DFT results

α-Sm (R-3m); HSE06+D3 (remark: 4f moments left out); spin moment of Sm 0.19 μB; vs lab value: ordered moment = 0.1 μB (rhombohedral, for Sm)